First-principles data

BiAg2SrF8 (P-1) | HSE06 | maximum absolute local magnetic moment on Ag (atomic-sphere integration) 0.34 Bohr magnetons